Within SevenNet-l3i5 (machine-learned potential), S2SiO6 (P21/c) is found to have a volume per atom of 13.0 A^3/atom.
Pb2ScVO6 (Amm2) was studied in DFT-PBEsol, where its reciprocal of the direction-averaged inverse hole effective mass equals 0.536 mₑ, its isotropic shear modulus μ (Hill approximation) equals 35.69 GPa, its modulus of elasticity (Hill average) equals 93.74 GPa, its ν_VRH equals 0.313 and its polycrystalline P-wave velocity equals 4.184 km s⁻¹.